Calculated properties

compound & symmetry & lab value & functional & result \\
\hline
Fe2CoNi & Pmmm & - & EAM (force field) & lowest q = 0 optical phonon frequency ν_opt (minus sign if imaginary) 84.08 cm⁻¹ \\
CsCl-type InRh & - & a = 3.2 Å (CsCl type (B2)) & PBEsol & unit cell dimension a 3.190 Å; density ρ 11.14 g/cm³; mean nearest-neighbour (NN) spacing 2.763 Å; shortest interatomic distance 2.763 Å \\